Calculated properties

InGaZnO4 in the amorphous state, Ga atom (bonded to 4 O; 3.43 Å from the defect) at an O vacancy (charge 0; the missing O was bonded to 1 In, 1 Ga and 2 Zn; nearest metals Ga at 1.7 Å, Zn at 1.8 Å, Zn at 2.3 Å, In at 2.4 Å and Zn at 3.2 Å) by DFT-r2SCAN (remark: not checked against measurements; a learned potential made the glass; with the core hole its sign may differ) => initial-state ΔBE(Ga 1s) vs. the Ga mean in the defect-free film -0.12 eV, Ga 1s binding energy shift without final-state effects, relative to the same atom in the absence of the defect -0.14 eV